DFT results

[MACE-MPA-0 (machine-learned potential)] Ba3SrAu2O (Immm) (remark: doubtful: the cell and its end members may not have kept one structure): energy of mixing from Ba4Au2O and Sr4Au2O in the I4/mmm structure = -20.48 meV/atom